DFT results

With r²SCAN, we obtain for TaCo₄Ge₄ (space group C2/m) a largest atomic moment of 1.25 μB, a magnetisation of 0.00 T and a size of the spin polarisation at Fermi level of 0.00 %.

With r²SCAN, we obtain for TiW₃Fe₄ (space group Im3̄m) a largest atomic moment of 2.09 μB, a magnetisation of 0.67 T, a size of the spin polarisation at Fermi level of 46 % and a lead of parallel spins over the best other order of 22 meV per magnetic atom.

Calculations on NiGeWO₆ (space group Pbcn) with r2SCAN+U yield a largest atomic moment of 1.65 μB, a magnetisation of 0.00 T and a lead of parallel spins over the best other order of -6 meV per magnetic atom.

With r²SCAN, we obtain for Mn₄Te₅ (space group I4/m) a largest atomic moment of 4.33 μB, a magnetisation of 0.89 T, a size of the spin polarisation at Fermi level of 100 % and a lead of parallel spins over the best other order of 20.6 meV per magnetic atom.

Calculations on hexagonal tungsten bronze FeF₃ with r²SCAN yield a largest atomic moment of 4.01 μB, a magnetisation of 0.00 T and a lead of parallel spins over the best other order of -151 meV per magnetic atom. Experimentally, FeF3 (R-3c) has a saturation magnetisation of 0.004 T (300 K). Experimentally, FeF3 (pyrochlore, Fd-3m) has an ordered moment of 3.32 μB (for Fe, neutron diffraction).

With r²SCAN, we obtain for Mn₂SnGe (space group P1) (remark: the magnetic order is undecided) a largest atomic moment of 3.55 μB, a magnetisation of 1.05 T, a size of the spin polarisation at Fermi level of 15 % and a lead of parallel spins over the best other order of 0.0 meV per magnetic atom.

Calculations on CuRu₂OI₆ (space group P2/c) with r2SCAN+rVV10 (remark: the magnetic order is undecided) yield a largest atomic moment of 0.65 μB, a magnetisation of 0.03 T and a size of the spin polarisation at Fermi level of 62 %.

With r²SCAN, we obtain for Cr₅B (space group I4/mmm) a largest atomic moment of 2.33 μB, a magnetisation of 0.00 T and a size of the spin polarisation at Fermi level of 0.00 %.

With r²SCAN, we obtain for Ca₅VP₄ (space group C2/m) a largest atomic moment of 1.33 μB, a magnetisation of 0.00 T and a size of the spin polarisation at Fermi level of 0.00 %.

Calculations on V₂FeH₆ (space group I4/mmm) with r²SCAN yield a largest atomic moment of 2.15 μB, a magnetisation of 0.00 T, a size of the spin polarisation at Fermi level of 0.00 % and a lead of parallel spins over the best other order of -61 meV per magnetic atom.

Calculations on TiV₅Ga₂ (space group Pmmm) with r²SCAN yield a largest atomic moment of 1.44 μB, a magnetisation of 0.00 T, a size of the spin polarisation at Fermi level of 0.00 % and a lead of parallel spins over the best other order of -46.3 meV per magnetic atom.

Calculations on La10CoPdBi10 (space group P-4) with r²SCAN (remark: the magnetic order is undecided) yield a largest atomic moment of 1.88 μB, a magnetisation of 0.03 T, a size of the spin polarisation at Fermi level of 22 % and a lead of parallel spins over the best other order of -1 meV per magnetic atom.

Calculations on Ru₂CuSn (space group Fm3̄m) with r²SCAN yield a largest atomic moment of 0.62 μB, a magnetisation of 0.29 T, a size of the spin polarisation at Fermi level of 57 % and a lead of parallel spins over the best other order of 32 meV per magnetic atom.

Calculations on NaGeRuO₅ (space group C2/c) with r²SCAN yield a largest atomic moment of 1.36 μB, a magnetisation of 0.00 T and a lead of parallel spins over the best other order of -185 meV per magnetic atom.

Calculations on NiPdCu (space group I4mm) with r²SCAN (remark: the magnetic order is undecided) yield a largest atomic moment of 0.80 μB, a magnetisation of 0.29 T and a lead of parallel spins over the best other order of 3 meV per magnetic atom.

Calculations on FeCr3O6 (space group R3) with r2SCAN+U yield a largest atomic moment of 3.89 μB, a magnetisation of 0.47 T and a lead of parallel spins over the best other order of -88 meV per magnetic atom.

With r²SCAN, we obtain for SrTa₃Au (space group I4mm) (remark: the magnetic order is undecided) a largest atomic moment of 0.09 μB, a magnetisation of 0.03 T, a size of the spin polarisation at Fermi level of 6 % and a lead of parallel spins over the best other order of 1 meV per magnetic atom.

Calculations on RhPd₂ (space group I4/mmm) with r²SCAN (remark: the magnetic order is undecided) yield a largest atomic moment of 0.42 μB, a magnetisation of 0.22 T, a size of the spin polarisation at Fermi level of 35 % and a lead of parallel spins over the best other order of 0.0 meV per magnetic atom.

Calculations on Bi₂NiSiS₆ (space group Pnma) with r2SCAN+rVV10 yield a largest atomic moment of 1.40 μB, a magnetisation of 0.00 T and a lead of parallel spins over the best other order of -3 meV per magnetic atom.

Calculations on SrW₄Ge (space group Pmma) with r²SCAN (remark: the magnetic order is undecided) yield a largest atomic moment of 0.09 μB, a magnetisation of 0.01 T and a size of the spin polarisation at Fermi level of 0.00 %.

Calculations on MnSn₂ (space group I4/mcm) with r²SCAN yield a largest atomic moment of 3.58 μB, a magnetisation of 0.00 T, a size of the spin polarisation at Fermi level of 0.00 % and a lead of parallel spins over the best other order of -78 meV per magnetic atom. Experiment gives it an ordered moment of 2.36 μB (CuAl2 (C16) type, for Mn, 77 K, neutron diffraction).

With r2SCAN+U+rVV10, we obtain for Cu4GeSi3O12 (space group Pmm2) a largest atomic moment of 0.73 μB, a magnetisation of 0.00 T and a lead of parallel spins over the best other order of -7 meV per magnetic atom.

Calculations on NiPd₄ (space group R3̄m) with r²SCAN yield a largest atomic moment of 1.14 μB, a magnetisation of 0.38 T, a size of the spin polarisation at Fermi level of 60 % and a lead of parallel spins over the best other order of 22 meV per magnetic atom.

With r2SCAN+rVV10, we obtain for Ruddlesden-Popper Sr₃Mo₂O₇ a largest atomic moment of 0.84 μB and a lead of parallel spins over the best other order of -129 meV per magnetic atom.

Calculations on KV₄S₈ (space group P6̄m2) with r²SCAN (remark: the magnetic order is undecided) yield a largest atomic moment of 0.93 μB and a magnetisation of 0.00 T.

Calculations on ScMnInBi₃ (space group P2) with r2SCAN+rVV10 yield a largest atomic moment of 4.19 μB, a magnetisation of 0.29 T, a size of the spin polarisation at Fermi level of 15 % and a lead of parallel spins over the best other order of 12 meV per magnetic atom.

With r2SCAN+U, we obtain for Mg2ZrV2O6 (space group Pnma) a largest atomic moment of 2.11 μB, a magnetisation of 0.00 T and a lead of parallel spins over the best other order of -188 meV per magnetic atom.

Calculations on CoPb (space group P4/nmm) with r²SCAN (remark: the magnetic order is undecided) yield a largest atomic moment of 1.94 μB, a magnetisation of 0.50 T, a size of the spin polarisation at Fermi level of 40 % and a lead of parallel spins over the best other order of 0.0 meV per magnetic atom.

Calculations on GeIrF₈ (space group P3₁21) with r2SCAN+rVV10 (remark: the magnetic order is undecided) yield a largest atomic moment of 0.44 μB, a magnetisation of 0.03 T and a lead of parallel spins over the best other order of -1 meV per magnetic atom.

With r2SCAN+U+rVV10, we obtain for CoSbO₃ (space group P2₁) a largest atomic moment of 2.59 μB, a magnetisation of 0.00 T and a lead of parallel spins over the best other order of -5 meV per magnetic atom.

With r2SCAN+rVV10, we obtain for K₄Cr₄Te₇Se (space group P3m1) (remark: the magnetic order is undecided) a largest atomic moment of 3.18 μB, a magnetisation of 0.00 T and a lead of parallel spins over the best other order of 0.0 meV per magnetic atom.

Calculations on Mn2VTe5 (space group P-1) with r2SCAN+rVV10 yield a largest atomic moment of 4.03 μB, a magnetisation of 0.51 T, a size of the spin polarisation at Fermi level of 83 % and a lead of parallel spins over the best other order of 28 meV per magnetic atom.